First-principles data

r²SCAN with HSE06 band edges predicts that a LaIr2 contact to AlSb(110) (remark: this method failed its lab check) has an n-type SBH of 1.03 eV and a p-type SBH of 0.54 eV.
r²SCAN with HSE06 band edges predicts that a ScGa2 contact to AlN(0001) (remark: this method failed its lab check) has an n-type SBH of 2.32 eV and a p-type SBH of 3.29 eV.
r²SCAN+rVV10 with HSE06 band edges gives Cmce CoGe2(110) on P-4m2 InGaP2(100) [zincblende (110)] (remark: this method failed a lab check: a barrier's change between two metals on one substrate) an n-type SBH of 0.83 eV and a p-type SBH of 0.95 eV.
r²SCAN+rVV10 with HSE06 band edges gives the Sr-terminated SrZrO3(101)–Mo(110) interface an n-type SBH of 1.18 eV.
r²SCAN with HSE06 band edges gives a TaIr3 contact to GaAs(110) (remark: this method failed its lab check) an n-type SBH of 0.66 eV and a p-type SBH of 0.57 eV.
r²SCAN+rVV10 with HSE06 band edges gives Li3N(10-10) contacted by TiSb2(101) (remark: this method failed a lab check: a barrier's change between two metals on one substrate) an n-type SBH of 1.30 eV and a p-type SBH of 0.71 eV.
r²SCAN+rVV10 with HSE06 band edges gives P-3m1 Ag2F(01-11) on P42/mnm MgF2(110) (remark: this method failed a lab check: a barrier's change between two metals on one substrate) an n-type SBH of 4.41 eV and a p-type SBH of 5.22 eV.
r²SCAN+rVV10 with HSE06 band edges gives Ba3P4(110) contacted by Mo3B2(100) (remark: this method failed a lab check: a barrier's change between two metals on one substrate) an n-type SBH of 0.87 eV and a p-type SBH of 0.20 eV.
r²SCAN with HSE06 band edges gives a ZrGa contact to InGaP2(001) (remark: this method failed its lab check) an n-type SBH of 0.56 eV and a p-type SBH of 1.18 eV.
r²SCAN with HSE06 band edges predicts that a TaCr2 contact to 4H-SiC(0001) (remark: this method failed its lab check) has an n-type SBH of 1.69 eV and a p-type SBH of 1.44 eV.
r²SCAN with HSE06 band edges gives WIr on Si(111) (remark: this method failed its lab check) an n-type SBH of 0.63 eV and a p-type SBH of 0.49 eV.
r²SCAN+rVV10 with HSE06 band edges gives LaOF(101) contacted by body-centered cubic W(110) (remark: this method failed a lab check: a barrier's change between two metals on one substrate) an n-type SBH of 3.11 eV and a p-type SBH of 3.28 eV.
HSE06 hybrid DFT gives substitutional Se on the Ge site at the NiGe(212)/Ge(001) interface (1.55×10¹⁴ cm⁻²) (remark: an idealized interface; the same calculation in r2SCAN failed its lab check) an n-type Schottky barrier Φ_Bn of 0.35 eV and a hole Schottky barrier height of 0.39 eV.
r²SCAN+rVV10 with HSE06 band edges gives SiO2(001) (P4_12_12) contacted by TbZn(100) (remark: this method failed a lab check: a barrier's change between two metals on one substrate; 4f levels left out) an n-type SBH of 2.47 eV and a p-type SBH of 5.08 eV.
r²SCAN+rVV10 with HSE06 band edges gives LiRhO2(0001) contacted by CoSi(111) (remark: this method failed a lab check: a barrier's change between two metals on one substrate) an n-type SBH of 1.26 eV and a p-type SBH of 2.13 eV.
r²SCAN+rVV10 with HSE06 band edges predicts that rhombohedral BaTiO3(11-20) contacted by HfB2(10-11) (remark: this method failed a lab check: a barrier's change between two metals on one substrate) has an n-type SBH of 0.22 eV and a p-type SBH of 3.45 eV.